HSE06-D3(BJ)//r²SCAN+rVV10 predicts that the ligand transfer O* + NbCl5 → O-NbCl4* + Cl*, which hands Cl to a top Si atom (originally bonded to 4 O) on amorphous SiO2 with 1.4 free OH per nm² (1.45 nm² cell) (remark: not checked against measurements; a higher saddle may lie on the way; a lower path may exist; one patch of a glass that a learned potential made; the site is in a strained three-membered ring; the surface is metastable, as it has a lower form) has a ΔE‡ relative to the adsorbed state of 0.93 eV, a relative energy of the transition state, with the separated reactants as zero of -0.12 eV, an E_b,rev of 1.77 eV and an E_a,overall (largest rise from any state to a later one) of 0.93 eV.